Computed values

DFT-HSE06 run on VMoF6 (vanadium molybdenum fluoride) (R-3) finished: largest absolute integrated magnetization in any Mo atomic sphere = 1.76 Bohr magnetons, largest absolute integrated magnetization in any V atomic sphere = 1.58 Bohr magnetons